Within r2SCAN+rVV10, the TiC (100) (Fm-3m)/IrSi (101) (Pnma) interface is found to have a work of separation of 2.69 J m-2, a shortest distance across the interface of 1.93 Å and a ΔΦ (TiC relative to IrSi) of -0.753 eV.

Within r2SCAN+rVV10 with HSE06 band edges, Pm-3m LaPb3(110) on Fm-3m CaO(100), fit 2 (remark: this method failed a lab check: a barrier's change between two metals on one substrate) is found to have an n-type SBH of 1.58 eV and a p-type SBH of 3.73 eV.